First-principles data

transition-state theory on r²SCAN+rVV10 run on amorphous-phase Sc₂O₃, one Kr atom, at one cell's bottleneck, in a ring of 5 Sc and 5 O atoms, centred 1.16 Å from the nearest atom of the undisturbed glass, closest contact Kr to O 2.52 Å (remark: not checked against measurements; a learned potential made the glass; bonds of the glass change; a lower path may be missing; uncertain by an order of magnitude or more; a real film may be far more permeable) finished: log10 P at 25 °C for that cell (dilute-gas permeability P in mol/(m·s·Pa)) = -103.0, log10 P at 200 °C for that cell (dilute-gas permeability P in mol/(m·s·Pa)) = -70.3, log10 P at 400 °C for that cell (dilute-gas permeability P in mol/(m·s·Pa)) = -53.8
transition-state theory on r²SCAN+rVV10 run on normal-density amorphous SiO₂ generated by bond switching, one Cl2 molecule, at one cell's bottleneck, in a ring of 8 Si and 8 O atoms, centred 2.41 Å from the nearest atom of the undisturbed glass, closest contact Cl to O 2.65 Å (remark: not checked against measurements; the glass is a bond-switching model; uncertain by an order of magnitude or more; a real film may be far more permeable) finished: log10 P at 200 °C for that cell (dilute-gas permeability P in mol/(m·s·Pa)) = -33.9, log10 P at 400 °C for that cell (dilute-gas permeability P in mol/(m·s·Pa)) = -28.7, log10 P at 900 °C for that cell (dilute-gas permeability P in mol/(m·s·Pa)) = -23.3
transition-state theory on r²SCAN+rVV10 run on amorphous-phase As₂Se₃, one HF molecule, at one cell's bottleneck, centred 2.06 Å from the nearest atom of the undisturbed glass, closest contact H to Se 2.03 Å (remark: not checked against measurements; a learned potential made the glass; may hold only below about 10^3 Pa; a lower path may be missing; uncertain by an order of magnitude or more; a real film may be far more permeable) finished: log10 P at 25 °C for that cell (dilute-gas permeability P in mol/(m·s·Pa)) = -20.3
transition-state theory on r²SCAN+rVV10 run on amorphous SiO₂ network averaging 1/6 OH group per Si atom (model stoichiometry Si₃₆O₇₅H₆), one NO molecule, at one cell's bottleneck, centred 2.35 Å from the nearest atom of the undisturbed glass, closest contact N to O 2.58 Å (remark: not checked against measurements; the glass is a bond-switching model; the search can miss sites where the gas takes an electron or reacts; uncertain by an order of magnitude or more; a real film may be far more permeable) finished: log10 P at 25 °C for that cell (dilute-gas permeability P in mol/(m·s·Pa)) = -17.1, log10 P at 200 °C for that cell (dilute-gas permeability P in mol/(m·s·Pa)) = -16.4, log10 P at 400 °C for that cell (dilute-gas permeability P in mol/(m·s·Pa)) = -16.0
transition-state theory on rev-vdW-DF2 on r²SCAN+rVV10 geometries run on amorphous-phase InGaZnO₄, one N2 molecule (remark: not checked against measurements; a learned potential made the glass; uncertain by an order of magnitude or more; a real film may be far more permeable; in some cells the gas reacts beyond the saddle, or the gas is partly an ion, which semilocal DFT favours, or a lower path may be missing, or what the saddle joins is unconfirmed, or the barrier is only a lower bound for its path, or one of the path's saddles is unconfirmed, so the barrier may be too low) finished: log₁₀[P/(mol m⁻¹ s⁻¹ Pa⁻¹)] for the dilute gas at 25 °C, 5-cell median = -80.1, log₁₀[P/(mol m⁻¹ s⁻¹ Pa⁻¹)] for the dilute gas at 200 °C, 5-cell median = -55.9, log₁₀[P/(mol m⁻¹ s⁻¹ Pa⁻¹)] for the dilute gas at 400 °C, 5-cell median = -43.6
transition-state theory on r²SCAN+rVV10 run on amorphous-phase Y₂Si₂O₇, one H2 molecule, at one cell's bottleneck, in a ring of 3 Y and 3 O atoms, centred 1.86 Å from the nearest atom of the undisturbed glass, closest contact H to O 1.86 Å (remark: not checked against measurements; a learned potential made the glass; bonds of the glass change; a lower path may be missing; uncertain by an order of magnitude or more; a real film may be far more permeable) finished: log10 P at 25 °C for that cell (dilute-gas permeability P in mol/(m·s·Pa)) = -40.5, log10 P at 200 °C for that cell (dilute-gas permeability P in mol/(m·s·Pa)) = -30.7, log10 P at 400 °C for that cell (dilute-gas permeability P in mol/(m·s·Pa)) = -25.7, log10 P at 900 °C for that cell (dilute-gas permeability P in mol/(m·s·Pa)) = -20.6
transition-state theory on PBE0-D3(BJ) on r²SCAN+rVV10 geometries run on amorphous SnO2, one H2 molecule (remark: not checked against measurements; a learned potential made the glass; for the intact gas, which may also react with the glass; uncertain by an order of magnitude or more; a real film may be far more permeable; in some cells a lower path may be missing) finished: log₁₀[P/(mol m⁻¹ s⁻¹ Pa⁻¹)] for the dilute gas at 25 °C, 5-cell median = -49.0, log₁₀[P/(mol m⁻¹ s⁻¹ Pa⁻¹)] for the dilute gas at 200 °C, 5-cell median = -36.0, log₁₀[P/(mol m⁻¹ s⁻¹ Pa⁻¹)] for the dilute gas at 400 °C, 5-cell median = -29.5
transition-state theory on r²SCAN+rVV10 run on amorphous-phase GeSe₂, one Ne atom (remark: not checked against measurements; a learned potential made the glass; uncertain by an order of magnitude or more; a real film may be far more permeable; in some cells the top is approximate, as no saddle converged) finished: log₁₀[P/(mol m⁻¹ s⁻¹ Pa⁻¹)] for the dilute gas at 25 °C, 5-cell median = -19.3, log₁₀[P/(mol m⁻¹ s⁻¹ Pa⁻¹)] for the dilute gas at 200 °C, 5-cell median = -17.2, log₁₀[P/(mol m⁻¹ s⁻¹ Pa⁻¹)] for the dilute gas at 400 °C, 5-cell median = -16.1
transition-state theory on rev-vdW-DF2 on r²SCAN+rVV10 geometries run on Si₅₂N₅₆H₁₆ supercell representing Si-rich amorphous SiN:H with 13 at% H, one N2 molecule (remark: not checked against measurements; the glass is a bond-switching model; for the intact gas, which may also react with the glass; may be too low, as a cell with no path isn't counted; uncertain by an order of magnitude or more; a real film may be far more permeable; in some cells the gas reacts beyond the saddle, or the gas is partly an ion, which semilocal DFT favours) finished: log₁₀[P/(mol m⁻¹ s⁻¹ Pa⁻¹)] for the dilute gas at 25 °C, 3-cell median = -85.0, log₁₀[P/(mol m⁻¹ s⁻¹ Pa⁻¹)] for the dilute gas at 200 °C, 3-cell median = -59.3, log₁₀[P/(mol m⁻¹ s⁻¹ Pa⁻¹)] for the dilute gas at 400 °C, 3-cell median = -46.3
transition-state theory on r²SCAN+rVV10 run on BPSG oxide with atomic ratios B/Si = 3/14 and P/Si = 2/14 (simulation cell Si₂₈B₆P₄O₇₅), one HF molecule, at one cell's bottleneck, in a ring of 7 Si, 1 B, 3 P and 11 O atoms, centred 2.33 Å from the nearest atom of the undisturbed glass, closest contact H to O 1.65 Å (remark: not checked against measurements; the glass is a bond-switching model; may hold only below about 10^1 Pa; for the intact gas, which may also react with the glass; uncertain by an order of magnitude or more; a real film may be far more permeable) finished: log10 P at 25 °C for that cell (dilute-gas permeability P in mol/(m·s·Pa)) = -12.3
transition-state theory on r²SCAN+rVV10 run on amorphous-phase MgSiO₃, one triplet O2 molecule, at one cell's bottleneck, in a ring of 1 Mg, 4 Si and 5 O atoms, centred 1.8 Å from the nearest atom of the undisturbed glass, closest contact O to Mg 2.14 Å (remark: not checked against measurements; a learned potential made the glass; the search can miss sites where the gas takes an electron or reacts; a lower path may be missing; uncertain by an order of magnitude or more; a real film may be far more permeable) finished: log10 P at 25 °C for that cell (dilute-gas permeability P in mol/(m·s·Pa)) = -63.8, log10 P at 200 °C for that cell (dilute-gas permeability P in mol/(m·s·Pa)) = -46.2, log10 P at 400 °C for that cell (dilute-gas permeability P in mol/(m·s·Pa)) = -37.2, log10 P at 900 °C for that cell (dilute-gas permeability P in mol/(m·s·Pa)) = -28.0
transition-state theory on r²SCAN+rVV10 run on amorphous GeS2, one Kr atom, at one cell's bottleneck, centred 2.32 Å from the nearest atom of the undisturbed glass, closest contact Kr to S 3.10 Å (remark: not checked against measurements; a learned potential made the glass; uncertain by an order of magnitude or more; a real film may be far more permeable) finished: log10 P at 25 °C for that cell (dilute-gas permeability P in mol/(m·s·Pa)) = -25.6, log10 P at 200 °C for that cell (dilute-gas permeability P in mol/(m·s·Pa)) = -21.4, log10 P at 400 °C for that cell (dilute-gas permeability P in mol/(m·s·Pa)) = -19.2
transition-state theory on PBE0-D3(BJ) on r²SCAN+rVV10 geometries run on amorphous LaAlO3, one H2O molecule (remark: not checked against measurements; a learned potential made the glass; for the intact gas, which may also react with the glass; may be too low, as a cell with no path isn't counted; uncertain by an order of magnitude or more; a real film may be far more permeable; in some cells the gas reacts beyond the saddle, or one of the path's saddles is unconfirmed, so the barrier may be too low, or a lower path may be missing) finished: lg permeability (mol m⁻¹ s⁻¹ Pa⁻¹), dilute gas, T = 200 °C, median from one cell = -33.6, lg permeability (mol m⁻¹ s⁻¹ Pa⁻¹), dilute gas, T = 400 °C, median from one cell = -28.6
transition-state theory on r²SCAN+rVV10 run on amorphous-phase Nb₂O₅, one H2O molecule, at one cell's bottleneck, in a ring of 8 Nb and 8 O atoms, centred 2.13 Å from the nearest atom of the undisturbed glass, closest contact H to O 1.68 Å (remark: not checked against measurements; a learned potential made the glass; for the intact gas, which may also react with the glass; the energy may include a settling of the glass; a lower path may be missing; uncertain by an order of magnitude or more; a real film may be far more permeable) finished: log10 P at 200 °C for that cell (dilute-gas permeability P in mol/(m·s·Pa)) = -16.9, log10 P at 400 °C for that cell (dilute-gas permeability P in mol/(m·s·Pa)) = -16.4
transition-state theory on r²SCAN+rVV10 run on amorphous-phase La₂Si₂O₇, one He atom (remark: not checked against measurements; a learned potential made the glass; uncertain by an order of magnitude or more; a real film may be far more permeable) finished: log₁₀[P/(mol m⁻¹ s⁻¹ Pa⁻¹)] for the dilute gas at 25 °C, 5-cell median = -29.1, log₁₀[P/(mol m⁻¹ s⁻¹ Pa⁻¹)] for the dilute gas at 200 °C, 5-cell median = -23.2, log₁₀[P/(mol m⁻¹ s⁻¹ Pa⁻¹)] for the dilute gas at 400 °C, 5-cell median = -20.3, log₁₀[P/(mol m⁻¹ s⁻¹ Pa⁻¹)] for the dilute gas at 900 °C, 5-cell median = -17.3